Simulation summary

At the hybrid DFT (HSE06) level, substitutional bismuth on the gallium site in β-gallium(III) oxide (charge +1, spin 1/2, on the Ga site with 6 O at a mean 2.00 Å, about Cs symmetry, nucleus: Bi with 6 O at 2.14 to 2.25 Å, part of the defect and with the most spin) shows an integrated spin magnetization in the atom's Voronoi volume of 0.215 electrons, a s-projected spin magnetization within the atom's PAW sphere of 0.260 electrons, an integrated p spin density inside the atomic PAW sphere of -0.041 electrons and a d-orbital spin population in the atom's PAW sphere of -0.003 electrons.